Computed values

Mg14MnAl in Amm2 / DFT-r2SCAN / mean atoms-in-molecules (AIM) charge on Mn: -3.27 e / mean atoms-in-molecules (AIM) charge on Al: -3.26 e
Ni3Ir2Pt2 in C2/m / DFT-r2SCAN / mean atoms-in-molecules (AIM) charge on Ni: 0.33 e / mean atoms-in-molecules (AIM) charge on Ir: -0.08 e / mean atoms-in-molecules (AIM) charge on Pt: -0.42 e
CsTiON in Pca21 / DFT-r2SCAN / mean atoms-in-molecules (AIM) charge on Cs: 0.82 e / mean atoms-in-molecules (AIM) charge on Ti: 2.07 e / mean atoms-in-molecules (AIM) charge on O: -1.24 e / mean atoms-in-molecules (AIM) charge on N: -1.65 e
Ac2ZnCrO6 in P4/mmm / r²SCAN+U / mean atoms-in-molecules (AIM) charge on Zn: 1.37 e / mean atoms-in-molecules (AIM) charge on Cr: 2.06 e / mean atoms-in-molecules (AIM) charge on Ac: 2.29 e / mean atoms-in-molecules (AIM) charge on O: -1.34 e